Simulation summary

Σ73 (1 1 12)[1-10] symmetric tilt grain boundary in bcc W by DFT-r2SCAN (remark: may depend on the cell's size) -> r_max of interstitial sites (site centre to nearest nucleus) 2.26 Å
the aqueous equilibrium [VCl(H2O)5]²⁺ ⇌ [VCl(OH)(H2O)4]⁺ + H⁺ by ωB97M-V/SMD//B3LYP-D4 with no outer waters and a literature proton hydration energy (remark: this method missed its lab check; the method's mean absolute error on like measurements is 4.1 log units) -> pKa (25 °C) -4.4, standard reaction Gibbs energy at 25 °C -25.1 kJ mol⁻¹